| compound | space group | system | functional | median group velocity vg of the heat carriers in the direction of maximum thermal conductivity [km/s] | median phonon lifetime (heat-carrying modes, κ_max direction) [ps] |
|---|---|---|---|---|---|
| BaSi(PO4)2 | C2/m | at 300 K | r2SCAN | 3.1 | 1.5 |